Computed values

the gas-phase oxidative addition Rh(acac) + HCl → RhH(acac)Cl, acac: acetylacetonate | ωB97X-D3(BJ) | Hirshfeld charge of the rhodium atom in the product 0.46 e
4H-SiC, Fe-for-Si substitution (Fe_Si), most stable geometry for each charge state | DD-r²SCAN (remark: not checked against measurements) | relaxation volume in charge state 0 3.4 Å³ | formation energy sensitivity to equibiaxial tensile strain in the (001) plane for the defect with charge 0, ∂E_form/∂ε -60 meV/% | minimum ∂E_form/∂ε over orientations, uniaxial tension along [100] with lateral relaxation, charge state 0 -35 meV/% | maximum ∂E_form/∂ε over orientations, uniaxial tension along [100] with lateral relaxation, charge state 0 -2 meV/%
solute oxygen at the asymmetric (10 9̄ 1̄ 7)/(5 1̄1 6 7) interface between two hcp ruthenium grains misoriented by 22°, minimum-energy arrangement found, solute density 1.69 atoms nm⁻² | PBEsol (remark: not checked against measurements; the solute changed the boundary's structure) | segregation energy from its most stable site in bulk Ru, mean per solute atom (negative if bound) -2.59 eV
wurtzite AlN (P63mc), W on Al's site | r²SCAN (remark: this charge state isn't settled) | nearest-neighbour W–N distance, charge state 0 1.98 Å | displacement of W from the lattice site in charge state 0 0.38 Å
β-Si₃N₄, Mg-vacancy pair (Mg_Si–V_N), charge 0, spin 1/2, on the N site with 3 Si at a mean 1.73 Å, about Cs symmetry, nucleus: N with 3 Si at 1.69 to 1.75 Å, 1.69 Å from the atom with the most spin | PBEsol on HSE06 geometries (remark: this charge is never the stable one) | ¹⁴N Fermi contact hyperfine constant 16.2 MHz | axial part b of the ¹⁴N hyperfine interaction (A∥ = a_iso + 2b) 3.17 MHz | ¹⁴N NQCC -1.87 MHz | net spin within the atom's Voronoi cell 0.066 electrons
amorphous In-Ga-Zn oxide (In:Ga:Zn = 1:1:2), O atom (neighbours Ga at 1.86 Å (which has 4 O), Zn at 1.97 Å (4 O), In at 2.04 Å (5 O); 3.13 Å from the defect) at an O vacancy (charge 0; the missing O was bonded to 1 In and 2 Ga; nearest metals Ga at 1.5 Å, Ga at 1.6 Å, In at 2.3 Å, Zn at 3.1 Å and Ga at 3.4 Å), 1 eV broadening, energy scale calibrated to ZnO's measured peak | LAK with a full core hole on r²SCAN geometries (remark: such values missed their lab check; a learned potential made the glass) | leading-edge position of the O K-edge XAS at σ_abs = 0.25 Mb 531.47 eV | centroid energy of the O K-edge absorption spectrum between 528 and 548 eV 538.39 eV | position of the 1st of 2 absorption peaks at the O K edge 535.7 eV | O K-edge absorption peak energy (2nd of 2 peaks) 542.5 eV
a-SiO₂ slab with 4.1 surface OH per nm², reaction O-H* + Ru(PhEt)(Et-chd) → O-Ru(PhEt)(Et-chd·H)* (Ru(PhEt)(Et-chd) = (1-ethyl-1,4-cyclohexadiene)(ethylbenzene)ruthenium) at a full inhibitor layer of acetic acid (bound by AcOH + OH* → C2H3O2* + H2O; 3.4 per nm²), 1.45 nm² of surface per supercell | HSE06-D3(BJ)//r²SCAN+rVV10 (remark: not checked against measurements; a spectator ligand has slipped on or left its metal; an unconfirmed saddle; one patch of a glass that a learned potential made; the slab has a lower form) | transition-state energy relative to the separated reactants 2.12 eV | surface reaction barrier starting from the adsorbed state 2.98 eV | ETS(inhibited) − ETS(uninhibited), each at its best site 2.93 eV
amorphous In-Ga-Zn oxide (In:Ga:Zn = 5:1:3), O atom (bonded to 3 In and 1 Zn; 3.44 Å from the defect) at an O vacancy (charge +2; the missing O was bonded to 1 Ga and 2 Zn; nearest metals Zn at 2.4 Å, Zn at 2.5 Å, Ga at 2.7 Å, In at 2.9 Å and Ga at 3.4 Å) | r²SCAN (remark: not checked against measurements; a learned potential made the glass; without the cell's charged background, about 0.2 eV higher per unit of positive charge; with the core hole its sign may differ) | initial-state O 1s binding energy relative to the average for oxygen in the defect-free film 0.12 eV | initial-state O 1s core-level binding energy shift relative to the same atom in the defect-free structure 0.33 eV
Si(100)-(2×1) with the dangling bond of every dimer atom saturated by one H, surface Si atom (bonded to H and Si, and to 2 F of the adsorbate; 0.8 Å above the adsorbate-free surface's top heavy atom) beside reacted ClF3 (split into Cl (on Si) and 3 × F (on Si)), surface coverage 0.85 nm⁻² | HSE06 ΔSCF on r²SCAN+rVV10 geometries (remark: other products may be lower) | Si 2p3/2 core-level binding energy (CLBE, from the surface's pre-adsorption vacuum level, aligned to one measured peak) 106.44 eV | ΔBE(Si 2p3/2) vs. the substrate peak 2.53 eV
Sb single atom + V_Se(top) in free-standing 1H-WSe₂ monolayer | RPBE on r²SCAN+rVV10 geometries (remark: not checked against measurements) | ΔE‡ for downward passage through the sheet, relative to the landing site on the upper face 6.29 eV | Eb(bottom→top) through the sheet, referenced to the landing site 3.87 eV
substitutional H on an O site (H_O) in low-density amorphous InGaZnO₄ (4.75 g/cm³), mean over 3 sites with 1 In + 1 Ga + 1 Zn around the site | HSE06 (remark: a learned potential made the glass; not checked against measurements; the RPA puts such levels lower in energy; some of its traps are shallow in r2SCAN, and may ionise in a larger cell) | charge-state transition level (+1/-1) under the CBM -0.06 eV | position of the +1/-1 charge-state transition below the conduction band bottom, once each charge state has taken any downhill hop -0.38 eV
MgO, Rh-for-Mg substitution (Rh_Mg) | HSE06 | nearest-neighbour Rh–O distance, charge state +2 1.98 Å | displacement of Rh from the lattice site in charge state +2 0.01 Å | nearest-neighbour Rh–O distance, charge state +1 2.06 Å | displacement of Rh from the lattice site in charge state +1 0.01 Å | nearest-neighbour Rh–O distance, charge state 0 2.12 Å | displacement of Rh from the lattice site in charge state 0 0.00 Å
a free-standing (100) film of 8 cation layers cut from brookite (Pbca) TiO2, indexed on a 9.2 × 5.4 × 5.1 Å cell, bare | r²SCAN+rVV10 (remark: not checked against measurements; the k-mesh can miss a band edge) | mean electron affinity χ of the two faces, referenced to the bulk conduction band minimum 5.27 eV
H interstitial defect near the Al₂O₃–Al₀.₂₅Ga₀.₇₅N(0001) interface, 3.8 Å into amorphous Al₂O₃ from interface 1, Ga face (0001) of Al₀.₂₅Ga₀.₇₅N against Al₂O₃, bonded to 1 O at charge +1 and to 2 Al at charge -1 | TASK (remark: one site in one model; shallow levels aren't counted; its depth differs with its charge) | equilibrium trap charge state with the Fermi level at Ev of Al₀.₂₅Ga₀.₇₅N 1 e | stable charge q at the Al₀.₂₅Ga₀.₇₅N conduction-band edge Fermi level position -1 e
O vacancy with added 2 H near the interface of amorphous SiO₂ on amorphous InGaZnO₄ (model 2), distance from interface 1 into the amorphous SiO₂: 5.7 Å | HISS (remark: one site in one model; a metastable level in HSE06; the passivant doesn't stay bonded at the defect; includes a wider rearrangement of the stack; its depth differs with its charge; the same calculation in HSE06 missed its lab check) | +4/+2 trap level above the valence band edge of amorphous InGaZnO₄ 2.46 eV
the reaction MoHI3* + H* → MoI3* + H2* on Mo(110) | RPBE//rev-vdW-DF2 (remark: this method puts whole depositions too far uphill; a bond is so stretched that an adsorbate may be little more than its pieces) | reaction energy with each species adsorbed separately 0.82 eV
Ti(NH)F₃(a) → TiNF₃(a) + H(a) on TiN(100)-N/Ti | r²SCAN+rVV10//rev-vdW-DF2 (remark: the same calculation in rev-vdW-DF2 missed its lab check) | energy barrier for the surface reaction from the adsorbed initial state 1.46 eV
a single W adatom on bare NiSi(010), in the setting Pnma, whose b is the shortest axis | r²SCAN+rVV10 (remark: this method missed its lab check on metal adatoms; the thin slab distorts; the surface is metastable, as it has a lower form) | energy change on adsorbing an isolated atom on the surface (negative if bound) -6.832 eV
amorphous phase of In-Ga-Zn-O with 1:3:2 cation stoichiometry, O atom (bonded to 2 Ga and 1 Zn; 2.64 Å from the defect) at an O vacancy (charge +2; the missing O was bonded to 2 In and 1 Ga; nearest metals Ga at 2.0 Å, Ga at 2.4 Å, In at 2.4 Å, In at 3.0 Å and Ga at 3.0 Å) | HSE06 on r²SCAN geometries (remark: such values missed their lab check; a learned potential made the glass; includes a lasting rearrangement of the glass) | ¹⁷O NMR quadrupolar coupling parameter C_Q 4.72 MHz
interstitial H in amorphous Ga-Zn oxide (Ga:Zn = 1:1), 162-atom sample no. 6 | HISS + transition-state theory with r²SCAN prefactors (remark: a learned potential made the glass; the activation energy is too high, to judge by measurements) | log10 D (cm²/s) at 100 °C, EF at the CBM, with trapping in charge state -1 -19.6 | log10 D (cm²/s) at 200 °C, EF at the CBM, with trapping in charge state -1 -15.9 | log10 D (cm²/s) at 300 °C, EF at the CBM, with trapping in charge state -1 -13.5 | log10 D (cm²/s) at 400 °C, EF at the CBM, with trapping in charge state -1 -11.8
manganese at the Σ13 (320)[001] symmetric tilt boundary of face-centered cubic Cu, Cu substitutional site, 1.3 Å off the boundary plane, 1 solute/0.69 nm² | r²SCAN (remark: this method missed its lab check) | dopant or impurity segregation energy, bulk Cu substitutional site as zero (negative if trapped) -0.06 eV
the gas-phase dissociative ionization e⁻ + Ga(O)Me → GaMe + O⁺ + 2 e⁻ | r²SCAN-D4//ωB97X-D3(BJ) (remark: not checked against measurements) | thermodynamic threshold energy at 0 K 18.28 eV
alpha-Al₂O₃ (No. 167), missing Al atom (V_Al), total magnetic moment 2 μB for q = -1 and 1 μB for q = -2, metastable configuration at q = -1 | HISS (remark: this method missed its lab check) | charge-state transition level (-1/-2) referenced to the VBM 2.17 eV | charge-state transition level (-1/-2) under the CBM 7.28 eV
reaction Mo(CH3C(CH2)(CH3)N)* → Mo* + CH3C(CH2)(CH3)N* on Si-terminated hexagonal MoSi2(10-11) | RPBE//rev-vdW-DF2 (remark: the saddle has no imaginary mode on a rigid slab; the surface itself rearranges; the barrier may be too low, as DFT didn't follow the whole path; a much lower path may exist) | energy barrier for the surface reaction from the adsorbed initial state 1.76 eV